{"compound": "tungsten (W)", "space_group": "Im-3m", "system": "substitutional Bi (W site) at the mixed-character 1/2⟨111⟩ dislocation with 71° between line and Burgers vector, 1/2⟨111⟩(110) slip system, dislocation line along ⟨111⟩, one defect every 8.2 Å along the dislocation", "method": "PBEsol", "shortest interatomic distance to Bi at the core [Å]": 2.76, "net charge of Bi at the dislocation core from Löwdin population analysis [e]": 0.00, "distance of the lowest-energy site from the dislocation core centre [Å]": 2.3, "excess Voronoi volume of its most stable site in the clean dislocation core [%]": 13.0}
{"compound": "iridium (Ir)", "space_group": "Fm-3m", "system": "Ir-site Bi impurity at the edge dislocation (b = 1/2⟨110⟩), 1/2⟨110⟩(111) slip system, dislocation line along ⟨112⟩, one defect every 9.4 Å along the dislocation", "method": "PBEsol", "nearest-neighbor distance of Bi in the bulk [Å]": 2.77, "Löwdin charge of Bi in the bulk [e]": 0.10}